F-loss channel forming SeO⁻ in DEA to gaseous SeOF by B2GP-PLYP-D3(BJ)//ωB97X-D3(BJ) (remark: not checked against measurements) -> reaction threshold energy from thermochemistry at 0 K 1.98 eV